A Si atom (in ClH2Si; bonded to 2 H and Cl, and to Ti of the surface) of reacted SiH2Cl2 (split into ClH2Si (on Ti) and Cl (on Ti)) on bare TiN(100) surface (surface coverage 0.86 nm⁻²) was studied in r²SCAN on r²SCAN+rVV10 geometries (remark: other products may be lower), where its Bader charge of Si (ground state) equals 1.51 e, its Bader charge of Si (with the core hole, counting its charge) equals 0.95 e and its adsorbate's gain of Bader electrons with the core hole (which overstates the charge transfer) equals 0.71.